Calculated properties

| compound | space group | system | method | D(E) averaged from about 0.2 eV below to about 0.2 eV above EF [states/eV per atom] |
|---|---|---|---|---|
| VPtNi | Pmmm | -3% biaxial strain in the (001) plane | WC | 0.735 |